First-principles data

TASK on r2SCAN geometries run on cubic SrTiO3 (Pm-3m) with Ta on 12.5% of the Ti sites (2.1×10²¹ cm⁻³), periodic array of neutral dopants, at the undoped r2SCAN lattice, no spin-orbit coupling (remark: not checked against measurements; forms that distort the whole host were lower) finished: ε̄_d(maj) − E_V of the Ta d level in the conduction band, majority spin = 5.88 eV, bottom of the majority-spin tantalum d band within the conduction band above the valence-band edge = 5.55 eV, upper edge of the majority-spin Ta d band in the conduction band, above the VBM = 6.28 eV, filling of the majority-spin Ta d level in the conduction band = 0.0 %, fraction on Ta of the Ta d level in the majority-spin conduction band = 59 %